DFT results

LAK on r²SCAN geometries gives an O atom (bonded to 3 In and 1 Ga at 1.88 to 2.28 Å) in amorphous indium gallium zinc oxide with an atomic ratio of In:Ga:Zn = 3:1:2 (no defects, quench #4) (remark: such values missed their lab check; a learned potential made the glass) a ¹⁷O QCC (C_Q) of 3.43 MHz. LAK on r²SCAN geometries gives an O atom (bonded to 1 Ga and 2 Zn; to 1 In, 1 Ga and 2 Zn without the defect; 2.79 Å from the defect) at interstitial H (charge -1; as H on metal; nearest metals Ga at 1.6 Å, Zn at 2.0 Å, Ga at 2.7 Å, Ga at 2.8 Å and Zn at 3.0 Å) in amorphous InGaZnO4 (cooled at 3 K/ps) (remark: such values missed their lab check; a learned potential made the glass; usually not the lowest form at this charge) a ¹⁷O QCC (C_Q) of 3.25 MHz. HSE06 on r²SCAN geometries predicts that an O atom (bonded to 4 In at 2.11 to 2.21 Å) in amorphous indium gallium zinc oxide with an atomic ratio of In:Ga:Zn = 10:1:1 (no defects, quench #4) (remark: such values missed their lab check; a learned potential made the glass) has a ¹⁷O QCC (C_Q) of 1.91 MHz. LAK on r²SCAN geometries gives an O atom (bonded to 4 In; 3.02 Å from the defect) at interstitial H (charge -1; as H on metal; nearest metals In at 1.9 Å, In at 2.0 Å, In at 2.8 Å, In at 2.8 Å and In at 3.3 Å) in amorphous In2O3 (remark: such values missed their lab check; a learned potential made the glass; usually not the lowest form at this charge) a ¹⁷O QCC (C_Q) of 2.13 MHz.